{"formula": "MgSeTe5Zn5", "sg": "P3m1", "xc": "PET-OMat-S (machine-learned potential)", "lowest zone-center optical phonon frequency (negative if imaginary) [cm-1]": 21.99}
{"formula": "Sr2TeI2", "sg": "R-3m", "xc": "SevenNet-0+D3(BJ) (machine-learned potential)", "lowest zone-center optical phonon frequency (negative if imaginary) [cm-1]": 41.99}
{"formula": "ordered LaSb0.8As0.2", "sg": "Immm", "xc": "SevenNet-0 (machine-learned potential)", "lowest zone-center optical phonon frequency (negative if imaginary) [cm-1]": 36.81}
{"formula": "HgLi2SSiTe3", "sg": "Cm", "xc": "GGA-PBEsol", "lowest zone-center optical phonon frequency (negative if imaginary) [cm-1]": 32.88}
{"formula": "ordered Ge0.875Si0.125", "sg": "P-4m2", "case": "uniaxial ε_[100] = +2%, ε⊥ = 0", "xc": "GFN1-xTB (tight binding)", "lowest zone-center optical phonon frequency (negative if imaginary) [cm-1]": 56.34}
{"formula": "Bi2CuK4Rb", "sg": "R-3m", "xc": "PET-MAD-S 1.6 (machine-learned potential)", "lowest zone-center optical phonon frequency (negative if imaginary) [cm-1]": 33.35}
{"formula": "TiCo5As", "sg": "P4/mmm", "xc": "PET-OMat-S (machine-learned potential)", "lowest zone-center optical phonon frequency (negative if imaginary) [cm-1]": 120.1}
{"formula": "ordered Cd0.5Zn0.5Te", "sg": "R3m", "case": "(0001) in-plane biaxial strain of -1%", "xc": "PET-OMat-S (machine-learned potential)", "lowest zone-center optical phonon frequency (negative if imaginary) [cm-1]": 33.45}